Computed values

Zr3VC4 in Pm-3m by DFT-PBEsol → polycrystalline Poisson's ratio ν (Hill average) 0.214, polycrystalline P-wave velocity 8.520 km s⁻¹, transverse sound velocity vt of the polycrystalline aggregate 5.141 km s⁻¹, Debye temperature from elastic constants 742.6 K
ordered CsI0.5Br0.5 in Fm-3m by WC → polycrystalline Poisson's ratio ν (Hill average) 0.287, polycrystalline P-wave velocity 2.303 km s⁻¹, transverse sound velocity vt of the polycrystalline aggregate 1.258 km s⁻¹, Debye temperature from elastic constants 120.4 K